1. the reaction HCl* → Cl* + H* on Mo(110) precovered with 10.7 O per nm², 1.12 nm² cell: RPBE//rev-vdW-DF2 (remark: the layer rearranges into a lower form than its reference; the layer has a lower arrangement that the search missed; the saddle is mainly another motion than the bond's breaking) reverse activation barrier from the separately adsorbed products 1.82 eV